Simulation summary

Formula  Symmetry  System  Theory  Result
MgSn2Sb2  R-3m  on the lattice of MgSn2As2  PET-MAD-S 1.6 (machine-learned potential)  isotropic shear modulus μ (Hill approximation) 35.63 GPa; Hill Young's modulus EH 94.48 GPa; elastic modulus C11 139.9 GPa; elastic modulus C12 56.45 GPa; elastic modulus C13 78.04 GPa; elastic modulus C33 110.0 GPa
V2CoIrSi2 (vanadium cobalt iridium silicide)  No. 115  uniaxial strain ∥ [110]: -1%  HSE06  mean lateral strain ε_lat 0.314 %